formula, space group, method, result
copper gold tantalum telluride (CuAu2TaTe4), "P-42m, #111", DD-r2SCANH with spin-orbit coupling, "DD-r²SCANH direct–fundamental gap difference Eg,dir − Eg 0.37 eV"
Ba4CaTiNb2O12, "R-3m, #166", HSE06, computed bandgap energy 3.86 eV